{"compound": "Cs2MgCdBi2", "space_group": "P-4m2", "system": "neutral Cd-on-Mg antisite, 24-atom cell, from the pure elements", "method": "DFT-PBEsol", "formation energy E_f [eV]": 0.56}
{"compound": "cubic BaPdP", "space_group": "#198", "system": "neutral C in an interstitial position (C_i), 24-atom supercell, elemental reference states", "method": "r2SCAN+SOC", "remark": "doubtful: it includes the strain energy of another functional's geometry", "formation energy E_f [eV]": 2.58}
{"compound": "BaMnCO3F2", "space_group": "P63/m", "system": "neutral Ba vacancy, 48-atom cell, from the pure elements", "method": "GAM", "remark": "doubtful: it includes the strain energy of another functional's geometry", "formation energy E_f [eV]": 7.32}
{"compound": "tetragonal LaCoGa6", "space_group": "#123", "system": "neutral Ga-on-La antisite defect (GaLa), 32-atom supercell, elemental reference states", "method": "DFT-PBEsol", "remark": "doubtful: the cell's symmetry or starting geometry may have kept it from a lower structure", "formation energy E_f [eV]": 3.77}